Simulation summary

According to WC, tetragonal Ta6TiRu [I4/mmm, #139] has a density of states within about 0.2 eV of the Fermi level of 1.040 states/eV per atom.

At the HSE06 level, orthorhombic PbZn2O3 [Immm, #71] (at the lattice parameters of BaZn2O3) shows a mean distance to the nearest neighbour of 2.150 Å and a mean distance from the Pb site to its 8 nearest neighbours of 2.788 Å.

According to HSE06, rhombohedral CsBiSSe [R3m, #160] (under biaxial strain of +1.6% in the (0001) plane, other dimensions fixed) has a mean distance to the nearest neighbour of 3.072 Å, a shortest distance from Cs to its first shell of neighbours of 3.510 Å and a longest distance from Cs to its first shell of neighbours of 3.652 Å.

According to HSE06, rhombohedral LiSc2BiO6 [R3, #146] (-1.5% (0001) biaxial strain) has a volume of 11.7 Å³/atom.

At the LDA level, monoclinic AlBiO3 [C2/m, #12] shows a calculated smallest direct gap of 2.795 eV.

According to rVV10, triclinic C10H12N4O5Te [P1, #1] has a volume of 9.6 Å³/atom.

According to GAM, zincblende BeTe (-2.4% uniaxial deformation along [110]) has a mean electron mass of 0.41 m_e.

At the vdW-DF-cx level, rhombohedral NaCl3 [R-3m, #166] shows a volume of 29.4 Å³/atom.